First-principles data

At the DFT-r2SCAN level, FN5Y6 (space group No. 12) shows a G of 107 GPa and an elastic modulus (E) of 260 GPa.

According to DFT-r2SCAN, Co7Mn (space group No. 139) has a G of 108 GPa and an elastic modulus (E) of 272 GPa.